r²SCAN gives Lu2Pd2Pb [P4/mbm, No. 127] an optical absorption per unit volume of a small spherical particle in water between 400 and 700 nm of 17 μm²/μm³ and an optical absorption per unit volume of a small spherical particle in water between 700 and 1350 nm of 5.1 μm²/μm³.
r²SCAN predicts that RaBe2P2 [I4/mmm, No. 139] has an E(VB) − E(VB−1) of 0.00 eV.
r2SCAN+rVV10 predicts that Sr2CaSe3 [P-3m1, No. 164] has a G-modulus of 32.5 GPa, a Young's modulus of elasticity of 79.8 GPa, a Poisson ratio of 0.23, a density of 4.34 g/cm3, a bulk modulus (K) of 48.9 GPa and a universal anisotropy factor A_U of 0.56.
r2SCAN+U gives Nd3MoO7 [P2_12_12_1, No. 19] a largest sphere-integrated spin magnetic moment (4f moments omitted) of 0.49 μB, an average spin splitting in the highest 1 eV of occupied states of 0.002 eV, a splitting between spin-up and spin-down bands averaged over the bottom 1 eV of empty states of 0.005 eV and an energy difference E_non-AM − E_AM between the most stable non-altermagnetic and altermagnetic orders of 0.3 meV per magnetic atom.
r²SCAN predicts that Sc4Pd2CuAg [R-3m, No. 166] has a wavelength of the reflectance dip of 480 nm and a reflectivity at the dip wavelength of 21 %.
r²SCAN predicts that TlGaSiO4 [P31c, No. 159] has an electric field gradient V_zz at Si of 0.41 ×10²¹ V/m² and a η of the EFG at Si of 0.00.
r2SCAN+rVV10 predicts that Cs2Ag2PuTe4 [C2/m, No. 12] has an average electron effective mass of 4.10 mₑ.
r²SCAN predicts that Zr2VPdN [P4/mmm, No. 123] has an ω_p of 3.02 eV, a r.m.s. Fermi speed of 4.04 ×10⁵ m/s, a resistivity–mean free path product (ρλ) of 24.6 ×10⁻¹⁶ Ω m², a minimum unscreened plasma frequency of 1.96 eV, a Drude plasma energy (maximum over directions) of 3.43 eV and a ρ_0λ along the best axis of 20.1 ×10⁻¹⁶ Ω m².
HSE predicts that Y2ScTe2 [P4/mbm, No. 127] has a max. abs. magnetic moment per Sc atom (within atomic spheres) of 0.54 μB.
r²SCAN predicts that Y2GaSnGe [Pmmn] has a maximum ρλ over the transport axes of 44.9 ×10⁻¹⁶ Ω m².
r2SCAN+U gives BaU4O10 [I4/mmm, No. 139] a charge-current spin polarization P_j of 100 %.
As measured, Nb2O5 (B, C2/c) has a refractive index of 2.64 (at 632.8 nm). r2SCAN shifted to the HSE06 gap predicts that M-niobium pentoxide has a refractive index perpendicular to the c axis at 589 nm of 2.22 and a real part of the refractive index for E ∥ c at 589 nm of 2.25.